Computed values

* Pd3Nb2Te8 (#55): PBEsol theoretical bandgap energy 0.17 eV
* VSe2 (Pa-3): SevenNet-l3i5 (machine-learned potential) (remark: doubtful: it includes the strain energy of another functional's geometry) heat of formation -0.46 eV atom⁻¹